When orthorhombic Hf3Co6B3Si2Ge (space group Fmm2) (under biaxial strain of -2.25% in the (001) plane) is calculated with DFT-r2SCAN, the density of states N(E) averaged over approximately E_F ± 0.4 eV is 0.443 states/eV per atom, the strain energy E_s is 15.78 meV per atom and the mean biaxial stress (tension positive) is -9.882 GPa.

When hexagonal LaFe3Ge2 (space group P63/mmc) (ISPIN = 1) is calculated with vdW-DF2, the density of states N(E) averaged over approximately E_F ± 0.4 eV is 1.644 states/eV per atom and the total energy with respect to the ferromagnetically initialised solution is 346.3 meV per Fe atom.

We ran SOGGA on trigonal Ti2SeS (space group P-3m1) and found that its density of states N(E) averaged over approximately E_F ± 0.4 eV is 0.672 states/eV per atom.

We ran BLYP on orthorhombic VNiSi (space group Pnma) (-3% (010) biaxial strain, out-of-plane dimension fixed) and found that its density of states N(E) averaged over approximately E_F ± 0.4 eV is 0.765 states/eV per atom.